Calculated properties

clean hexagonal 4H-SiC(11-20), surface C atom (bonded to 3 Si, and to Si of the adsorbate; 0.1 Å above the adsorbate-free surface's top heavy atom) beside reacted SiCl4 (split into Cl3Si (on C and Si) and Cl (on Si)), surface coverage 0.93 nm⁻² by r²SCAN+rVV10 (remark: other products may be lower) -> d_min(C–Si) 1.86 angstrom, longest C–Si bond length 1.98 angstrom, distance from surface C to the bonded Si atom of the adsorbate 1.83 angstrom
Pd2Si (space group No. 189), Mn in solid solution, chemical-potential range limited by precipitation of the pure elements or by vacancies forming spontaneously, without other compounds as competing phases by optB86b-vdW on r²SCAN geometries (remark: not checked against measurements) -> activation energy for interstitial diffusion at equilibrium under Pd-rich conditions, referenced to the most stable site 4.25 eV, activation energy for interstitial diffusion at equilibrium under Si-rich conditions, referenced to the most stable site 3.86 eV
reaction Co(Me-amd)2(g) + 7 CH3CH2OH(g) → Co(s) + 7 CH3CHO(g) + 2 N2(g) + 8 CH4(g), Me-amd: N,N'-dimethylacetamidinate by rev-vdW-DF2 (remark: this method missed its lab check, putting depositions too far uphill) -> electronic energy of reaction -1.10 eV, reaction free energy ΔG(T = 200 °C, pi = 1 bar for each gas) -8.35 eV, reaction free energy ΔG(T = 300 °C, pi = 1 bar for each gas) -9.60 eV, reaction free energy ΔG(T = 400 °C, pi = 1 bar for each gas) -10.85 eV
Al4 cluster adsorbed on clean RuO2(110), adsorption only, no surface reaction by r²SCAN+rVV10 (remark: this method missed its lab check; a larger cell may hold a lower, longer shape; rests on an intact structure that is metastable against reacting with the surface; the slab's magnetism may be an artefact) -> energy of the heaped or upright form relative to the flat-lying form 0.94 eV
bare Rh(111) surface, O atom (bonded to W, and to Rh of the surface) of intact adsorbed WOCl4, surface coverage 1.01 nm⁻² by RPBE ΔSCF on r²SCAN+rVV10 geometries (remark: not checked against measurements; partly dissociated, with a bond stretched by over 18%; at best metastable, as a reacted form is lower) -> O 1s binding energy shift relative to O bonded to W in gas-phase WOCl4 (work function of the adsorbate-free surface added) -3.14 eV
cubic ZnTe, tellurium-site vacancy adjacent to a hydrogen interstitial, charge +1, C2v symmetry, local vibrational mode: the 3rd highest of 4 found about its light atoms, a bend or wag of H across its bonds to Zn and Zn by r2SCAN -> harmonic vibrational frequency 612 cm⁻¹, vibrational wavenumber in the harmonic approximation using a cell with 64 sites and a single k point 607 cm⁻¹, ω_harm (defect H → D) 434 cm⁻¹
W(NtBu)2(NMe2)2 adsorbed on bare β-Ga2O3(010), molecular adsorption, coverage 0.49 nm⁻² by ωB97M-V//r²SCAN+rVV10 (remark: not checked against measurements; the surface is metastable, as it has a lower form) -> adsorption energy E_ads (negative = exothermic) -4.65 eV
mono-Cl-terminated Si(111), one Cl per top-layer Si, etch step (*Si)2SiCl2 → the surface without it + SiCl2(g) (SiCl2 leaving; once the site has reacted with 1 Cl2), A = 1.15 nm² per surface cell by r²SCAN+rVV10 (remark: this method missed its lab check on desorption; an adsorbed atom starts beneath the surface; includes the strain of a crowded layer; other bonds change too) -> product desorption energy 0.12 eV
one Br atom on suspended graphene with a hexavacancy whose 6 rim carbons are each passivated by one H by RPBE-D3(0) on r²SCAN+rVV10 geometries (remark: r2SCAN+rVV10 missed the one such barrier measured; the atom probably desorbs more easily than it passes; partly strain, at r2SCAN+rVV10's lattice constant) -> penetration barrier through the sheet from the landing site 2.25 eV
C-type Y2O3, titanium-for-yttrium substitution, 6-coordinate Y site, mean Y–O bond length 2.28 Å, spin-only moments 1 μB (charge +2) and 0 μB (charge +1), charge +1 in a higher-lying local minimum by HISS + one-dimensional multiphonon theory with HSE06 coupling (remark: the host also self-traps holes; such values missed their lab check badly, and real capture can be far faster) -> hole trapping cross-section at room temperature, direct multiphonon mechanism, trap charge +1 before capture 2.5e-20 cm²
rutile TiO2 (space group No. 136), cobalt-for-titanium substitution, charge 0, spin 1/2, about C1 symmetry, nucleus: O with 3 Ti at 1.92 to 2.01 Å, 4.05 Å from the atom with the most spin by r²SCAN on HSE06 geometries (remark: a lower, rearranged state exists; the sign means little, as η is near 1) -> electric quadrupole interaction constant eQV_zz/h of O-17 1.34 MHz
O vacancy with added S near the amorphous ZrO2/amorphous Al2O3 interface, a-Al2O3 side of interface 1, d = 0.1 Å by HSE06 (remark: one site in one model; the passivant doesn't stay bonded at the defect; includes a wider rearrangement of the stack; an unsure charge correction; this method missed its lab check) -> ε(+6/+2) − E_VBM, a-ZrO2 2.07 eV
a parallel bilayer of BN sliding from Ab Bc to Ab Ca stacking, at -1% biaxial strain, sites lettered from the bottom, anions in capitals by rev-vdW-DF2 (remark: not checked against measurements; this method probably binds layers somewhat too strongly) -> interlayer binding energy 20.29 meV/Å^2, barrier to relative in-plane translation of the layers 3.99 meV per unit cell, energy barrier per unit area for interlayer sliding 0.748 meV/Å^2
the reaction HCHO* → HCO* + H* on Mo(110) precovered with 2.3 (EtCp) per nm², 1.75 nm² cell by rev-vdW-DF2 (remark: not checked against measurements) -> reaction energy for separately adsorbed reactants and products -0.32 eV
amorphous InGaZnO_x (In/Ga/Zn molar ratio 2/3/1), Ga atom (bonded to 4 O; 2.61 Å from the defect) at interstitial H (charge +1; as a hydroxyl; nearest metals Zn at 2.3 Å, Ga at 2.6 Å, In at 2.6 Å, In at 2.7 Å and Ga at 2.9 Å) by LAK on r²SCAN geometries (remark: such values missed their lab check; a learned potential made the glass) -> ⁷¹Ga quadrupolar coupling constant C_Q 15.1 MHz
reaction Ru(CH2CHCHCH2)(PhEt)* → Ru(CH2CHCHCH2)* + PhEt* on Ru(10-15) precovered with 5.9 NH per nm², 1.69 nm² cell, PhEt: ethylbenzene by r²SCAN+rVV10//rev-vdW-DF2 (remark: the same calculation in rev-vdW-DF2 missed its lab check on clean surfaces' barriers; the layer rearranges into a higher form than its reference, and a lower one may exist; the barrier may be far too high, as the path may not begin at the reactant's lowest pose; the search may have missed a lower arrangement of the layer) -> forward barrier Ea,fwd, referenced to the adsorbed reactant 1.06 eV
the reaction Ni(tmeda)Cl2* + Si* → Ni(tmeda)Cl* + SiCl* on Ni(111), tmeda: tetramethylethylenediamine by harmonic transition-state theory on optB88-vdW//rev-vdW-DF2 (remark: the same calculation in rev-vdW-DF2 missed its lab check on barriers; the path may rise further; only an estimate, as no saddle converged) -> 200 °C forward rate constant per site at unit coverages, log10(k/s⁻¹) 13.0, 300 °C forward rate constant per site at unit coverages, log10(k/s⁻¹) 13.1, 400 °C forward rate constant per site at unit coverages, log10(k/s⁻¹) 13.1, log10 of the site-normalized backward rate constant in s⁻¹ at unit coverages, 300 °C 3.3
SiH3(NiPr2) adsorbed on an amorphous HfO2 surface carrying 6.7 F per nm², molecular adsorption, coverage 0.84 nm⁻² by ωB97M-V//r²SCAN+rVV10 (remark: not checked against measurements; one small patch, and a learned potential made the glass; the surface is metastable, as it has a lower form) -> adsorption energy E_ads (negative = exothermic) -1.34 eV
GaMe3 adsorbed on α-cristobalite SiO2(101) with 4.9 NH2 per nm², molecular adsorption, coverage 0.61 nm⁻² by RPBE-D3//r²SCAN+rVV10 (remark: not checked against measurements; the surface is metastable, as it has a lower form) -> adsorption energy E_ads (negative = exothermic) -0.99 eV
EtSH adsorbed on GaN(10-10), with one NH2 on each top Ga and one H on each top N, molecular adsorption, coverage 1.01 nm⁻² by r²SCAN+rVV10 (remark: not checked against measurements) -> adsorption energy E_ads (negative = exothermic) -0.52 eV
Si0.5Ge0.5(100), with OH on each dimer's Si and H on its Ge, on alternate sides of the row, F atom (bonded to Si of the surface; F-surface Si 1.63 Å) of reacted SF6 (split into F4S (with no bond to the surface) and 2 × F (on Si)), coverage 0.82 per nm² by r²SCAN+rVV10 (remark: one random arrangement of the alloy; other products may be lower) -> z − z(top heavy atom of the adsorbate-free surface) 0.2 angstrom
Cu (space group No. 225), random substitution of copper by titanium, N_defects/N_sites = 12.0/100 by PBEsol -> closest Ti···Ti contact 2.49 angstrom, minimum Ti–Cu nearest-neighbor distance 2.51 angstrom, closest Cu···Cu contact 2.45 angstrom
ordered Ga0.5Al0.5Sb (space group No. 115), nickel interstitial, atomically ordered alloy by HSE06 (remark: a lower state may be missing; spin-orbit coupling matters here, and is left out; less sure for a partly filled d or f shell; this method missed its lab check) -> (+/0) charge transition level above the VBM 0.29 eV, (+/0) charge transition level below the CBM 0.80 eV
non-crystalline In-Zn oxide of metal composition In:Zn = 1:1, In atom (bonded to 6 O at 2.08 to 2.32 Å), defect-free, melt-quenched sample 5 by r2SCAN (remark: such values missed their lab check, which had only other elements; a learned potential made the glass) -> indium-115 quadrupolar coupling C_Q -182 MHz, EFG asymmetry parameter η 0.83
(-111)-oriented monoclinic ZrO2 after surface hydroxylation (4.5 × 10¹⁴ OH/cm² in bridging sites), surface O atom (bonded to Zr, and to Ta of the adsorbate; accepting an H bond from O; 0.3 Å above the adsorbate-free surface's top heavy atom) beside the adsorbed product of the step O-H* + Ta(NtBu)(NEt2)3 → O-Ta(NtBu)(NEt2)2* + HNEt2, surface coverage 0.75 nm⁻² by r²SCAN ΔSCF on r²SCAN+rVV10 geometries (remark: its lab check passed, but had no case like this; the product may have lower forms) -> O 1s binding energy (referenced to the vacuum level of the adsorbate-free surface, calibrated to one measured line) 534.45 eV, O 1s relative binding energy (substrate line set to zero) -0.21 eV, initial-state component of the O 1s binding energy shift with respect to the substrate line -0.13 eV, O 1s core-level shift from the substrate line (final-state part only) -0.08 eV
C54-type TiSi2(001), clean and reconstructed, after N adsorption at 7.7 nm⁻², reaction N(g) → N(surface), A = 1.57 nm² per surface cell by r²SCAN+rVV10 (remark: not checked against measurements; a rebuilt layer, which a real surface needn't reach) -> mean energy of reaction for building up this coverage from zero -6.45 eV
amorphous Ga-Zn oxide (Ga:Zn = 5:1), O atom (bonded to 3 Ga at 1.86 to 1.88 Å), defect-free, quenched sample 7 by HSE06 on r²SCAN geometries (remark: such values missed their lab check; a learned potential made the glass) -> oxygen-17 quadrupolar coupling C_Q 6.34 MHz
metathesis reaction Hf(CH3O)4(g) + SiH3N(CH3)2(g) → Hf(N(CH3)2)(CH3O)3(g) + SiH3OCH3(g) by ωB97X-D3(BJ) -> ΔSr(T = 298 K, P = 1 bar) 13.9 J/(mol K), ZPE contribution to the enthalpy of reaction -0.7 kJ/mol
rearranged amorphous Al2O3 with F, one impact of a neutral 15 eV Ar atom, polar angle 0°, aim offset 0.1 Å from the middle of the largest open gap between the top atoms, incoming line 0.39 Å from Al (1.4 Å below top) and 1.55 Å from O (0.9 Å below top), 0 K substrate, depths below the host's highest atom, negative above it by r²SCAN molecular dynamics (remark: one trajectory, not a mean; a learned potential made the glass) -> potential energy gain after 1.3 fs -0.03 eV, potential energy gain after 8.9 fs -0.02 eV, potential energy gain after 16.6 fs 0.38 eV, potential energy gain after 24.5 fs 3.08 eV, potential energy gain after 32.4 fs 9.17 eV, potential energy gain after 44.8 fs 6.38 eV
gas-phase formation of TaH2I3 and BH2I from TaHI4 and BH3 via ligand exchange by ωB97X-D3(BJ) -> length of the first reactant's tantalum–iodine bond undergoing reaction 2.59 angstrom, Mayer bond order of the reacting Ta-I bond in the first reactant 1.26, Ta partial charge in the first reactant (Hirshfeld scheme) 0.34 e, reacting B-H bond distance in reactant 2 1.20 angstrom, MBO(B–H) for the reacting bond in the second reactant 0.98, Hirshfeld (stockholder) charge of boron in the second reactant 0.18 e
reaction Al(CH3)(Cp)* → Al(Cp)* + CH3* on Al-terminated NiAl(100) by harmonic transition-state theory on rev-vdW-DF2 (remark: this method missed its lab check on barriers; an adsorbate's ring lies on the surface, and has nearly left its metal; the saddle is mainly another motion than the bond's breaking) -> log10(k1/s⁻¹), forward step, T = 200 °C 6.1, log10(k1/s⁻¹), forward step, T = 300 °C 7.2, log10(k1/s⁻¹), forward step, T = 400 °C 7.9, log10 of the site-normalized backward rate constant in s⁻¹ at unit coverages, 300 °C 4.0
alpha-Ge, substitutional nitrogen impurity adjacent to a single vacancy, most favourable atomic arrangement for each defect charge by r2SCAN (remark: the spin is unsure) -> trace of the relaxation volume tensor for q = -1, EF at the VBM -33.3 Å^3, relaxation volume at charge -1, Fermi level at the bottom of the conduction band -40.8 Å^3, formation energy shift per percent of tensile biaxial (001) strain, q = -1, at EF = EV 194 meV/%, lowest slope of formation energy vs. tensile strain among defect orientations, uniaxial stress along [110], charge -1, Fermi level at the valence band maximum 30 meV/%, upper limit over orientations of the formation energy vs. tensile strain slope, uniaxial stress along [110], charge -1, Fermi energy at the valence band edge 160 meV/%